We ran PBEsol on cubic TiBaO3 (uniaxial [111] strain of +1.5%) and found that its calculated E_g (direct) is 1.842 eV. Experimentally, unstrained TiBaO3 (Pm-3m) has a band gap of 3.41 eV (thermal gap from high-temperature equilibrium conductivity (above 600 C), conductivity minimum vs PO2).